Computed values

According to r2SCAN+D3(BJ), Bi2SbTe3 (space group P-3m1) (-4.5% uniaxial deformation along [0001], cell otherwise fixed) has a σ_uniaxial (tensile > 0) of -2.185 GPa.